PBEsol predicts that Co2PtNiAlSi in I212121 (-1% biaxial strain in the (100) plane) (remark: without LO-TO splitting) has a maximum zone-center phonon frequency (no LO-TO splitting) of 443 cm-1. HISS predicts that intermetallic ScHfMo₄ in F4̄3m, cubic (at 5 GPa) (remark: without LO-TO splitting) has a maximum zone-center phonon frequency (no LO-TO splitting) of 332 cm-1. PET-MAD-S 1.6 (machine-learned potential) predicts that In₃BN₂As₂ in Cm, monoclinic (same cell size and shape as Ga₃BN₂As₂) (remark: without LO-TO splitting) has a maximum zone-center phonon frequency (no LO-TO splitting) of 1010 cm-1. PBEsol predicts that Hf2TiN2 in R-3m (remark: without LO-TO splitting) has a maximum zone-center phonon frequency (no LO-TO splitting) of 514 cm-1. PBEsol gives GeHfO₃ in P2₁/m, monoclinic (remark: without LO-TO splitting) a maximum zone-center phonon frequency (no LO-TO splitting) of 679 cm-1. HSE06+D3(BJ) predicts that La2CuZn in R3m (remark: doubtful: it relaxed to a cell whose proportions differ from the given one's by over 8%; without LO-TO splitting) has a maximum zone-center phonon frequency (no LO-TO splitting) of 199 cm-1. HSE06 gives the molybdenum mercury indium fluoride MoHgInF₆ in P312, trigonal (same cell size and shape as MoZnInF₆) (remark: without LO-TO splitting) a maximum zone-center phonon frequency (no LO-TO splitting) of 500 cm-1. PBEsol gives intermetallic MgNi₂Al in P6₃/mmc, hexagonal (remark: without LO-TO splitting) a maximum zone-center phonon frequency (no LO-TO splitting) of 359 cm-1. MACE-MPA-0 (machine-learned potential) gives Zr₂GeC in R3m, rhombohedral (same cell size and shape as Ti₂GeC) (remark: without LO-TO splitting) a maximum zone-center phonon frequency (no LO-TO splitting) of 665 cm-1. PBEsol predicts that Pb₃Sn₂S₄Se in R3m, rhombohedral (under biaxial strain of +1.6% in the (0001) plane) (remark: without LO-TO splitting) has a maximum zone-center phonon frequency (no LO-TO splitting) of 226 cm-1. PBEsol gives ScSnTe in P4/nmm (at 2 GPa) (remark: without LO-TO splitting) a maximum zone-center phonon frequency (no LO-TO splitting) of 210 cm-1. HSE06 gives SnGe5Se5Te in P3m1 (at 0.5 GPa) (remark: without LO-TO splitting) a maximum zone-center phonon frequency (no LO-TO splitting) of 207 cm-1. PBEsol gives Ga₅As₃Se₃ in Pmm2, orthorhombic (remark: without LO-TO splitting) a maximum zone-center phonon frequency (no LO-TO splitting) of 279 cm-1. PET-MAD-S 1.6 (machine-learned potential) gives RbK2NaCl4 in P2/m (remark: without LO-TO splitting) a maximum zone-center phonon frequency (no LO-TO splitting) of 185 cm-1. PBEsol predicts that the cesium rhodium selenide CsRhSe₂ in R3m, rhombohedral (remark: without LO-TO splitting) has a maximum zone-center phonon frequency (no LO-TO splitting) of 233 cm-1. PBEsol gives intermetallic Zr₂CoNi in P2₁/m, monoclinic (under biaxial strain of +0.5% in the (001) plane) (remark: without LO-TO splitting) a maximum zone-center phonon frequency (no LO-TO splitting) of 221 cm-1. PBEsol predicts that intermetallic Zr₈AgAuIn₂ in C2/m, monoclinic (+3% biaxial (001) strain at constant perpendicular cell length) (remark: without LO-TO splitting) has a maximum zone-center phonon frequency (no LO-TO splitting) of 198 cm-1. GFN1-xTB (tight binding) predicts that the indium aluminum arsenide In₃Al₂As₅ in R3m, rhombohedral (remark: without LO-TO splitting) has a maximum zone-center phonon frequency (no LO-TO splitting) of 328 cm-1. rVV10 gives GeClBr in Pnma, orthorhombic (remark: without LO-TO splitting) a maximum zone-center phonon frequency (no LO-TO splitting) of 263 cm-1. PBEsol predicts that SrTl in Pm-3m (on the lattice of SrCd) (remark: without LO-TO splitting) has a maximum zone-center phonon frequency (no LO-TO splitting) of 98 cm-1. r²SCAN gives intermetallic Co₃ZnAl₂ in P4/mmm, tetragonal (remark: without LO-TO splitting) a maximum zone-center phonon frequency (no LO-TO splitting) of 412 cm-1. r²SCAN predicts that intermetallic Au₆LiAg in Cmmm, orthorhombic (uniaxially strained by +0.75% along [010]) (remark: without LO-TO splitting) has a maximum zone-center phonon frequency (no LO-TO splitting) of 270 cm-1. PBEsol gives Na2ThAu2Te4 in C2/m (remark: without LO-TO splitting) a maximum zone-center phonon frequency (no LO-TO splitting) of 166 cm-1. PBEsol predicts that intermetallic MoPd₃ in Pmm2, orthorhombic (remark: without LO-TO splitting) has a maximum zone-center phonon frequency (no LO-TO splitting) of 229 cm-1. r²SCAN predicts that the potassium copper chloride KCuCl₂ in R3̄m, rhombohedral (+2% biaxial (0001) strain at constant perpendicular cell length) (remark: without LO-TO splitting) has a maximum zone-center phonon frequency (no LO-TO splitting) of 405 cm-1. SevenNet-l3i5+D3(BJ) (machine-learned potential) gives vanadium pentafluoride (VF₅) in P4/n, tetragonal (remark: without LO-TO splitting) a maximum zone-center phonon frequency (no LO-TO splitting) of 769 cm-1. SOGGA gives Li3BN2 in P42/mnm (at 5 GPa) (remark: without LO-TO splitting) a maximum zone-center phonon frequency (no LO-TO splitting) of 1735 cm-1. HSE06 gives Ca₂SnGeSe₄ in P2/m, monoclinic (under biaxial strain of -0.75% in the (001) plane) (remark: without LO-TO splitting) a maximum zone-center phonon frequency (no LO-TO splitting) of 222 cm-1. HSE06 predicts that Cs2Cd2SPo2 in C2/m (+3% uniaxial strain along [001]) (remark: without LO-TO splitting) has a maximum zone-center phonon frequency (no LO-TO splitting) of 308 cm-1. PBEsol predicts that K₂MgH₃F in Immm, orthorhombic (remark: without LO-TO splitting) has a maximum zone-center phonon frequency (no LO-TO splitting) of 1223 cm-1. PBEsol predicts that B2 MnPd in Pm3̄m, cubic (+2.4% biaxial (001) strain at constant perpendicular cell length) (remark: not the ground state; without LO-TO splitting) has a maximum zone-center phonon frequency (no LO-TO splitting) of 190 cm-1. PET-MAD-S 1.6 (machine-learned potential) gives intermetallic BaMgAlSn₂ in I4̄m2, tetragonal (shear strain of +1.5% between the [001] and [100] directions) (remark: without LO-TO splitting) a maximum zone-center phonon frequency (no LO-TO splitting) of 240 cm-1.